B3-type GaN with cation-site occupancies of 4.17% Ca and 4.17% Ge, zero pressure, one Ga₄₄Ca₂Ge₂N₄₈ SQS by HSE06 on r²SCAN+rVV10 geometries (remark: not checked against measurements) -> energy referenced to the wurtzite polymorph 33.5 meV per formula unit
interstitial boron at the (103)/[010] symmetric tilt boundary in WSi₂ (C11b structure), most stable interstitial site, solute coverage of 1 atom per 1.00 nm² by r2SCAN (remark: not checked against measurements) -> E_segr vs interstitial solute in bulk WSi₂ (<0 = bound) -1.44 eV
an extra Rh atom in amorphous TiO2, charge +1, mean over cells' lowest sites by r2SCAN (remark: this method missed its lab check; a learned potential made the glass) -> separation of the rhodium atom from its closest neighbor 1.97 angstrom
cubic gallium phosphide, gallium monovacancy complexed with a sulfur dopant on a phosphorus site, ground-state configuration in each charge state by HSE06 (remark: not checked against measurements) -> charge-state -2 relaxation volume, Fermi level pinned to the valence band edge -11.4 Å³, relaxation volume at charge -2, Fermi level at the bottom of the conduction band -4.9 Å³, rate of change of the formation energy with equibiaxial tensile strain in (001), charge -2, Fermi level at the top of the valence band 71 meV/%, strain derivative of the defect formation energy for uniaxial stress along [110] (tensile strain positive), charge state -2, EF at the VBM, minimum over defect orientations 31 meV/%, upper limit over orientations of the formation energy vs. tensile strain slope, uniaxial stress along [110], charge -2, Fermi energy at the valence band edge 38 meV/%